Simulation summary

Zn2FeScO5 [Pnnm, #58] / r²SCAN+U / maximum local magnetic moment: 3.82 Bohr magnetons / magnetization: 0.00 T / ferromagnetic stabilization energy relative to the lowest competing magnetic order: -126 meV per magnetic atom
normal spinel Mg2TiO4 [Fd-3m], no spin / DFT (r2SCAN) / D_calc: 3.62 g/cm3 / cohesive energy: 5.95 eV per atom; vs expt.: Mg2TiO4 (cubic, Fd-3m): density 3520 kg/m³, or 3.52 g/cm³
Nb9VO25 [I-4, #82] / r²SCAN+rVV10 / D_calc: 4.52 g/cm3 / formation energy with respect to competing phases: 5 meV atom⁻¹ / cohesive energy: 6.78 eV per atom
Ta3BN [Cmcm, #63], (023) surface plane / DFT (r2SCAN) / surface energy: 2.75 J m-2